First-principles data

Compound  Symmetry  System  Theory  Volume [Å³/atom]
In3Ga2P3Sb2  R3m  +1% uniaxial strain along [1-100]  DFT-PBEsol  26.8